crystal  space group  system  theory  remark  highest zone-center phonon [cm-1]
Pb2HgSn2S5  R-3m  -  DFT-r2SCAN  without LO-TO splitting  239
Y-Ga compound YGa₂  #63  in the unit cell of ScGa₂  PET-OMAD-S (machine-learned potential)  without LO-TO splitting  272
diarsenic pentasulfide  #43  -  DFT (LDA)  without LO-TO splitting  502
Cu₂CdGeSe₂Te₂  #42  -  PET-MAD-S 1.6 (machine-learned potential)  without LO-TO splitting  234